Computed values

According to rev-vdW-DF2, the reaction CCCHO* → CCCO* + H* on Cu(111) has a length of the breaking C-H bond in the transition state of 1.69 angstrom, a transition-state imaginary-mode wavenumber with immobile slab atoms, sign dropped of 761 cm-1, a transition-state net Bader charge of the adsorbate of -0.71 e and a ZPE correction to E_a,fwd of -0.18 eV.

At the rev-vdW-DF2 level, the surface step CH3C(O)CHC(CH2)O* + O* → CH2C(O)CHC(CH2)O* + OH* on the (111) face of rhodium (remark: the barrier may be too low, as DFT didn't follow the whole path) shows a length of the breaking C-H bond in the transition state of 1.62 angstrom, a transition-state H–O distance for the bond being formed of 1.09 angstrom, a transition-state imaginary-mode wavenumber with immobile slab atoms, sign dropped of 197 cm-1, a transition-state net Bader charge of the adsorbate of -1.33 e and a ZPE correction to E_a,fwd of -0.10 eV.